1. α-cristobalite SiO2(101) surface with 4.9 single silanol groups/nm², reaction O-H* + NbCl5 → O-NbCl4* + HCl (first ligand exchange), lateral cell size 1.63 nm²: transition-state theory on r²SCAN+rVV10 (remark: this method missed its lab check on barriers) decadic logarithm of the rate of passage over the barrier (s⁻¹ per empty site) starting from gas at 1 Torr and 300 °C 4.1, decadic logarithm of the rate of passage over the barrier (s⁻¹ per empty site) starting from gas at 1 Torr and 400 °C 3.4, log10 of the first-order rate constant in s⁻¹ for barrier crossing from the adsorbed state at 100 °C 5.5, log10 of the first-order rate constant in s⁻¹ for barrier crossing from the adsorbed state at 200 °C 7.0, log10 of the first-order rate constant in s⁻¹ for barrier crossing from the adsorbed state at 300 °C 8.0, log10 of the first-order rate constant in s⁻¹ for barrier crossing from the adsorbed state at 400 °C 8.6